Compound, Symmetry, Method, net magnetization [μB/atom]
IrRh₂Co₄, Imm2, BEEF-vdW, 1.00